Crystal, Symmetry, System, Method, Remark, Vertical emission energy for radiative electron capture at charge state +5 [eV], "Vertical defect-to-conduction-band transition energy, initial charge +4 [eV]"
monoclinic hafnium dioxide, No. 14, "substitutional arsenic on the oxygen site, 3-fold Hf-coordinated O site, mean distance 2.08 Å, total magnetic moment 0 μB for q = +5 and 1 μB for q = +4, metastable configuration for q = +4", DD-r²SCAN, it has rearranged away from the named sites; one charge is never the lowest (negative U); such values missed their lab check, 2.22, 5.86